DFT results

orthorhombic KNaAu₂Se₂ (#38) by DFT-PBEsol -> one-third of the trace of the high-frequency dielectric tensor 5.759, long-wavelength refractive index n_∞ averaged over polarisation directions 2.400
monoclinic Cd₂SbAsS₄Br₂ (#8) by DFT-PBEsol -> one-third of the trace of the high-frequency dielectric tensor 9.250, long-wavelength refractive index n_∞ averaged over polarisation directions 3.041
orthorhombic CsRbHgGeSe₄ (#23) by DFT-PBEsol -> one-third of the trace of the high-frequency dielectric tensor 5.999, long-wavelength refractive index n_∞ averaged over polarisation directions 2.449
trigonal HfTi₂SiC₄ (#156) by DFT-PBEsol (remark: doubtful) -> one-third of the trace of the high-frequency dielectric tensor 18.21, direction-averaged lattice contribution to the thermal conductivity at 300 K 25.69 W/mK, phonon thermal conductivity perpendicular to the c-axis at 300 K 34.69 W/mK, phonon thermal conductivity along the c-axis at 300 K 7.689 W/mK, Tr(κ_L)/3 at 300 K with zero isotopic mass variance 26.65 W/mK, long-wavelength refractive index n_∞ averaged over polarisation directions 4.267
rhombohedral CaMgTl₂Br₆ (#148) by N12 -> one-third of the trace of the high-frequency dielectric tensor 3.842, long-wavelength refractive index n_∞ averaged over polarisation directions 1.960, optical anisotropy Δn (n_e − n_o) -0.059
orthorhombic BiSbO₃ (#33) by DFT-r2SCAN -> one-third of the trace of the high-frequency dielectric tensor 4.938, long-wavelength refractive index n_∞ averaged over polarisation directions 2.222
tetragonal Cs₂KRbCa₄Sb₄ (#107), uniaxial strain ε = -1.5% along [100] by r2SCAN+D4 -> one-third of the trace of the high-frequency dielectric tensor 5.495, long-wavelength refractive index n_∞ averaged over polarisation directions 2.344
monoclinic SnPbSi₂O₈ (#12) by DFT-PBEsol (remark: doubtful) -> one-third of the trace of the high-frequency dielectric tensor 4.920, long-wavelength refractive index n_∞ averaged over polarisation directions 2.218
monoclinic BiSb₃In₄O₁₂ (#6) by DFT-PBEsol -> one-third of the trace of the high-frequency dielectric tensor 6.312, long-wavelength refractive index n_∞ averaged over polarisation directions 2.512
triclinic CsVOBrCl₃ (#1), biaxial ε_∥ = -1%, (100) plane by DFT-PBEsol (remark: doubtful) -> one-third of the trace of the high-frequency dielectric tensor 3.812, long-wavelength refractive index n_∞ averaged over polarisation directions 1.952
monoclinic Ba₂Ga₄Se₃STe₄ (#6) by DFT-r2SCAN -> one-third of the trace of the high-frequency dielectric tensor 6.163, long-wavelength refractive index n_∞ averaged over polarisation directions 2.483
tetragonal Sr₃Lu₂Ag₂O₅Se₂ (#139) by DFT-PBEsol (remark: doubtful) -> one-third of the trace of the high-frequency dielectric tensor 6.011, long-wavelength refractive index n_∞ averaged over polarisation directions 2.452
MgHgSi2As4 (I-4) by DFT-PBEsol (remark: doubtful) -> one-third of the trace of the high-frequency dielectric tensor 13.85, long-wavelength refractive index n_∞ averaged over polarisation directions 3.721
In4SnO8 (C2/m), -1.6% uniaxial strain along [001] by DFT-PBEsol (remark: doubtful) -> one-third of the trace of the high-frequency dielectric tensor 4.600, long-wavelength refractive index n_∞ averaged over polarisation directions 2.145
Li3TaO4 (C2/m) by r2SCAN+D3(BJ)-ATM -> one-third of the trace of the high-frequency dielectric tensor 3.734, long-wavelength refractive index n_∞ averaged over polarisation directions 1.933
orthorhombic Zn₂InPN₄ (#31) by DFT-r2SCAN -> one-third of the trace of the high-frequency dielectric tensor 5.419, long-wavelength refractive index n_∞ averaged over polarisation directions 2.328
orthorhombic ordered AlAs₀.₈Sb₀.₂ (#44) by DFT-PBEsol (remark: doubtful) -> one-third of the trace of the high-frequency dielectric tensor 10.15, direction-averaged lattice contribution to the thermal conductivity at 300 K 33.62 W/mK, Tr(κ_L)/3 at 300 K with zero isotopic mass variance 33.89 W/mK, long-wavelength refractive index n_∞ averaged over polarisation directions 3.186
tetragonal HfTiN₂O (#107), biaxially strained by +1.6% in the (110) plane, cell otherwise fixed by DFT-PBEsol (remark: doubtful) -> one-third of the trace of the high-frequency dielectric tensor 7.378, long-wavelength refractive index n_∞ averaged over polarisation directions 2.716
cubic K₂NaIrH₆ (#225) by DFT (LDA) -> one-third of the trace of the high-frequency dielectric tensor 3.663, long-wavelength refractive index n_∞ averaged over polarisation directions 1.914, optical anisotropy Δn (n_e − n_o) 0.000
Ra2SrSeS2 (C2/c) by DFT-PBEsol -> one-third of the trace of the high-frequency dielectric tensor 5.051, long-wavelength refractive index n_∞ averaged over polarisation directions 2.247
monoclinic KLi₂SbSe₃S (#8) by DFT-r2SCAN -> one-third of the trace of the high-frequency dielectric tensor 4.668, long-wavelength refractive index n_∞ averaged over polarisation directions 2.160
tetragonal K₂CdSnS₄ (#121), under 4.5 GPa by r2SCAN+D3(BJ)-ATM -> one-third of the trace of the high-frequency dielectric tensor 4.956, long-wavelength refractive index n_∞ averaged over polarisation directions 2.226, optical anisotropy Δn (n_e − n_o) 0.272
cubic SrHfF₆ (#225), starting from the Fm-3m structure by r2SCAN+D3(BJ)-ATM -> one-third of the trace of the high-frequency dielectric tensor 1.823, long-wavelength refractive index n_∞ averaged over polarisation directions 1.350, optical anisotropy Δn (n_e − n_o) 0.000
Sc3In3GaN7 (R3m), -0.5% biaxial strain in the (0001) plane by DFT-PBEsol (remark: doubtful) -> one-third of the trace of the high-frequency dielectric tensor 10.19, long-wavelength refractive index n_∞ averaged over polarisation directions 3.193
orthorhombic Fr₂NaGaCl₃F₃ (#42) by DFT-r2SCAN -> one-third of the trace of the high-frequency dielectric tensor 2.530, long-wavelength refractive index n_∞ averaged over polarisation directions 1.591
LiHSe (Cc) by DFT-r2SCAN -> one-third of the trace of the high-frequency dielectric tensor 3.293, long-wavelength refractive index n_∞ averaged over polarisation directions 1.815
tetragonal CsBe₄As₃ (#123) by DFT-PBEsol (remark: doubtful) -> one-third of the trace of the high-frequency dielectric tensor 9.420, direction-averaged lattice contribution to the thermal conductivity at 300 K 4.819 W/mK, phonon thermal conductivity perpendicular to the c-axis at 300 K 6.378 W/mK, phonon thermal conductivity along the c-axis at 300 K 1.699 W/mK, Tr(κ_L)/3 at 300 K with zero isotopic mass variance 4.819 W/mK, long-wavelength refractive index n_∞ averaged over polarisation directions 3.069
tetragonal Li₂ZnGeSe₄ (#121) by DFT-PBEsol (remark: doubtful) -> one-third of the trace of the high-frequency dielectric tensor 6.462, long-wavelength refractive index n_∞ averaged over polarisation directions 2.542
monoclinic Na₂LaBiSe₄ (#10) by DFT-PBEsol -> one-third of the trace of the high-frequency dielectric tensor 7.852, long-wavelength refractive index n_∞ averaged over polarisation directions 2.802
orthorhombic GaAlBP₃ (#44) by DFT-PBEsol (remark: doubtful) -> one-third of the trace of the high-frequency dielectric tensor 10.33, direction-averaged lattice contribution to the thermal conductivity at 300 K 36.70 W/mK, Tr(κ_L)/3 at 300 K with zero isotopic mass variance 37.91 W/mK, long-wavelength refractive index n_∞ averaged over polarisation directions 3.214
B2PAs (I-42d), -3% uniaxial strain along [110] by r2SCAN+D3(BJ) (remark: doubtful) -> one-third of the trace of the high-frequency dielectric tensor 9.098, long-wavelength refractive index n_∞ averaged over polarisation directions 3.016
Sr2Na2AsPO8 (Amm2) by DFT-r2SCAN -> one-third of the trace of the high-frequency dielectric tensor 2.630, long-wavelength refractive index n_∞ averaged over polarisation directions 1.622